Simulation summary

r2SCAN+rVV10 predicts that the etch step (*O)2SiF2 + Cl(g) → (*O)SiClF2 + *O• (Cl• breaking the Si-O back bond, from the Si side) on low quartz SiO2(0001) with 9.7 F per square nanometre (1.44 nm² slab cell) (remark: not checked against measurements; without the halogen atom's spin-orbit coupling) has an adsorption energy before reaction (negative if bound) of -0.19 eV and a product energy with respect to the separated reactants of 1.00 eV.
HSE06-D3(BJ)//r2SCAN+rVV10 with a ωB97M-V cluster correction predicts that the reaction N-H* + SiMe2(OMe)2 → N-SiMe2(OMe)* + MeOH (first ligand exchange) on β-Si3N4(0001) surface with 6.0 NH2/nm² and 6.0 NH/nm² (A_cell = 1.50 nm²) (remark: not checked against measurements) has a reactant adsorption energy (negative if bound) of -0.59 eV, a final-state energy with the by-product desorbed, referenced to the isolated reactants of 0.00 eV, an E(adsorbed products before desorption) − E(separated reactants) of -0.42 eV and an energy change on desorption of the product molecule (adsorbed → gas) of 0.42 eV.
RPBE//r2SCAN+rVV10 gives the reaction H2S(g) → SH* + H* (dissociative adsorption; SH goes to the In atom and H to the P atom) at two top atoms that face each other across a trough (bare In and bare P) on clean InP(110) (1.47 nm² cell) (remark: not checked against measurements) a reactant adsorption energy (negative if bound) of -0.32 eV and an energy change on forming the product from the separated reactants of -0.38 eV.
rev-vdW-DF2//r2SCAN+rVV10 predicts that the etch step (*Si)(*SiH)SiI2 + I(g) → (*SiH)SiI3 + *Si• (I• breaking the Si-Si back bond; once the site has reacted with 1 HI) on mono-H-terminated Si(110), one H per top-layer Si (1.25 nm² slab cell) (remark: not checked against measurements; without the halogen atom's spin-orbit coupling) has an adsorption energy before reaction (negative if bound) of -0.64 eV and a product energy with respect to the separated reactants of -2.23 eV.
rev-vdW-DF2//r2SCAN+rVV10 predicts that the etch step (*Ge)GeF3 + Br2(g) → *GeBr + GeBrF3(g) (Br2 breaking the last Ge-Ge back bond; once the site has reacted with 2 F2) on mono-F-terminated Ge(111), one F per top-layer Ge (1.25 nm² slab cell) (remark: not checked against measurements; an adsorbed atom starts beneath the surface) has an adsorption energy before reaction (negative if bound) of -0.24 eV and an energy change of reaction, separated reactants to products after desorption of -1.61 eV.
HSE06-D3(BJ)//r2SCAN+rVV10 predicts that the reaction Ti(OiPr)4 → Ti(OiPr)3* + OiPr* (dissociative adsorption) on bare α-Al2O3(0001) (A_cell = 1.37 nm²) (remark: not checked against measurements) has a reactant adsorption energy (negative if bound) of -5.64 eV, an energy change on forming the product from the separated reactants of -5.95 eV and a reaction energy from the separated reactants to the product, at the best site found of -6.06 eV.
RPBE//r2SCAN+rVV10 predicts that the etch step (*Ge)(*Si)SiCl2 + Cl(g) → (*Ge)SiCl3 + *Si• (Cl• breaking the Si-Si back bond; once the site has reacted with 1 Cl2) on Si0.5Ge0.5(100)-(2×1) with one Cl per dimer atom (1.22 nm² slab cell) (remark: not checked against measurements; includes the strain of a crowded layer; one random arrangement of the alloy; without the halogen atom's spin-orbit coupling) has an adsorption energy before reaction (negative if bound) of -0.15 eV.
ωB97M-V//r2SCAN+rVV10 with a CCSD(T) cluster correction predicts that the reaction C-H* + ZnEt2 → C-ZnEt* + C2H6 (ligand exchange on a hydrogen-ended surface) on diamond(111) slab whose top C atoms each bear a single H (in-plane supercell area 0.88 nm²) (remark: not checked against measurements) has an adsorption energy before reaction (negative if bound) of -0.58 eV, an energy change on going from the separated reactants to the separated products of -0.25 eV, an energy of reaction from isolated reactants to adsorbed products, before any product desorbs of -0.56 eV and an energy needed to release the adsorbed product into the gas phase of 0.31 eV.